formula; space group; system; functional; result
Fe₃AlGe; -; (10-11) film, approximately 8 Å thick, indexed in the unit cell of the ordered structure; HSE; net magnetic moment 1.51 μB/atom
Mg₃IrZn₈; P3m1, No. 156; neutral Zn_Mg (next to 1 Ir, 3 Mg and 12 Zn), pure-element reservoirs, 36-atom supercell; PET-OMat-S (machine-learned potential); formation energy 0.76 eV